Calculated properties

* tetragonal Mg₂ZrZn₃ (space group #123): r2SCAN 4d orbital population per Zr atom (occupied states) 3.7, band center ε_4d − E_F of occupied Zr states -1.66 eV, 3d orbital population per Zn atom (occupied states) 10, band center ε_3d − E_F of occupied Zn states -7.55 eV